Formula	Space group	Case	Functional	Remark	Result
orthorhombic MgInGaO4	Imma	zinc atom occupying an indium lattice site (ZnIn), 1 out of 4	GGA-PBEsol	-	theoretical widest gap near the Fermi level 1.925 eV; theoretical gap between filled and empty levels 0.000 eV
Pb2Sn2S3Se	R-3m	(10-10) surface, 3.6 Å film	DFT-LDA	-	ionization energy 4.62 eV
rhombohedral ScAl3Te6	R3	-	SevenNet-l3i5 (machine-learned potential)	-	bulk modulus 35 GPa
SrCo2Ga2	I4/mmm	(100) surface, 6.2 Å film	DFT-LDA	-	density of states within about 0.2 eV of the Fermi level 1.404 states/eV per atom; largest spin moment on one atom 1.037 μB
(100) tetragonal UCoAs2 surface	P4/nmm	7.8 Å thick film	DFT-LDA	doubtful: it includes the strain energy of another functional's geometry	surface energy 1.50 J/m²
monoclinic Nb2Co7	C2/m	-	BEEF-vdW	doubtful: it includes the strain energy of another functional's geometry	formation energy -0.06 eV per atom
CsMg2Cd2As3	Pmmm	Ag substituting for Cd, 1 in 8	optB88-vdW	doubtful: it includes the strain energy of another functional's geometry	substitution energy 0.71 eV
trigonal ordered SnS0.5Se1.5	P3m1	neutral vacant sulfur site (VS) (site 1 of 2), 36-atom supercell	SOGGA	-	theoretical widest gap near the Fermi level 0.603 eV; theoretical gap between filled and empty levels 0.603 eV
trigonal HfTiGe	P31m	zirconium atom occupying a hafnium lattice site (ZrHf), 1 out of 9	GGA-PBEsol	-	substitution energy -0.20 eV
Ba2Pd3AgIn4	C222	-	r²SCAN	-	density of states within about 0.4 eV of the Fermi level 0.548 states/eV per atom
(11-20) rhombohedral AcGaF6 surface	R-3m	3.6 Å thick film	HSE	-	electron affinity 2.43 eV
monoclinic MoVS3Se	Pm	-	rVV10	-	formation energy -0.87 eV per atom
(11-20) trigonal BaBePH surface	P3m1	6.0 Å thick film	r2SCAN+D4	-	ionization energy 3.71 eV
orthorhombic Pd2SnP	Pnma	-	GGA-PBEsol	-	density of states within about 0.4 eV of the Fermi level 0.291 states/eV per atom
tetragonal La2MoO5	I4/m	niobium atom occupying a molybdenum lattice site (NbMo), 1 out of 4	GGA-PBEsol	doubtful: the cell isn't fully relaxed	substitution energy -1.64 eV
hexagonal FeIrGa	P-62m	neutral interstitial oxygen atom (O_i), 27-site supercell, all Δμ = 0 relative to the elemental phases	r2SCAN+rVV10	doubtful: it includes the strain energy of another functional's geometry	formation energy -0.41 eV